r2SCAN+rVV10 predicts that C3H5F6FeN4O3P [P-1, no. 2] has a calculated direct band gap of 2.32 eV.
hybrid DFT (HSE06) predicts that CaN2F2 [C2/m, no. 12] has a calculated direct band gap of 8.58 eV and a calculated Eg (with SOC) of 8.46 eV.